At the DD-RSH-CAM level, a Si_i center in luzonite-type Ga3AlAs4 (ordered alloy) shows a distance from the Si atom to its nearest neighbour, Ga (charge +2) of 2.64 Å, a distance from the Si atom to its nearest neighbour, Ga (charge 0) of 2.28 Å and a distance from the Si atom to its nearest neighbour, Ga (charge -2) of 2.32 Å.